Computed values

Calculations on amorphous Si0.7La0.3O1.35N0.34 on 4H-SiC with dielectric-dependent PBE0 (remark: a learned potential made the glass) yield a calculated gate dielectric bandgap of 5.98 eV.

With r2SCAN+rVV10, we obtain for a face-centered cubic Rh(100)/monoclinic HfO₂(101̄) stack (remark: this method failed a lab check: work of separation) an ideal work of separation (W_sep) of 1.64 J/m^2.